DFT results

LAK on r2SCAN geometries gives an O atom (bonded to 1 In, 1 Ga and 1 Zn at 1.85 to 2.01 Å) in amorphous InGaZnO4 of low density (5.24 g/cm³) (defect-free, quenched sample 6) (remark: such values missed their lab check; a learned potential made the glass) a ¹⁷O QCC (C_Q) of 4.49 MHz.